Calculated properties

A substitutional Y impurity at the Zr site in tetragonal ZrIr2In in P4/mmm (1 in 8) was studied in BEEF-vdW, where its DOS near EF (about ±0.4 eV) equals 0.386 states/eV per atom.
A neutral Sc vacancy defect (site 1 of 3) in tetragonal Y3Sc4InN8 in P-4m2 (32-atom cell, from the pure elements) was studied in MACE-MPA-0 (machine-learned potential), where its ΔEf equals 7.82 eV.
Within r2SCAN, monoclinic InBiS2 in P21/m is found to have a ΔEf of -0.56 eV per atom.
Within rev-vdW-DF2, a substitutional Se impurity at the Bi site in orthorhombic Hf2Ni2GaBi in Fdd2 (1 in 4) is found to have a theoretical widest gap in the density of states around EF of 0.392 eV and a theoretical HOMO-LUMO gap of 0.000 eV.
Within HISS, the (100) surface of Sc5GeTe5 in C2/m (18.1 Å film) (remark: doubtful: it includes the strain energy of another functional's geometry) is found to have a surface energy σ of 1.00 J/m².
Within HSE12s, rock-salt hafnium(IV) carbide is found to have a DOS near EF (about ±0.4 eV) of 0.098 states/eV per atom.
cubic BaSrCrNbO6 in F-43m was studied in r2SCAN (remark: not the ground state), where its Debye temperature ΘD from the average sound velocity equals 605.9 K.
orthorhombic Ag2CuAl4 in Imm2 was studied in HSE06, where its DOS near EF (about ±0.4 eV) equals 0.283 states/eV per atom.
A substitutional Y impurity at the Ba site in rhombohedral Ba2SrTeO6 in R-3 (1 in 8) was studied in r2SCAN (remark: doubtful: the result may have an error that comes from the set-up or the analysis), where its average bond length at the dopant site (9 nearest neighbors) equals 2.720 angstrom.
Within r2SCAN, trigonal CsKCd2Sb2 in P-3m1 is found to have a cell volume per atom of 37.6 Å³ per atom.
A (10-10) slab of hexagonal ScPd2Ga in P63/mmc (7.4 Å film) was studied in PBEsol, where its surface energy σ equals 1.85 J/m².
Within PET-MAD-S 1.6 (machine-learned potential), orthorhombic TiSiC2 in Pmc21 (remark: doubtful: the cell is unstable against strain in DFT) is found to have a bulk modulus B of 148 GPa.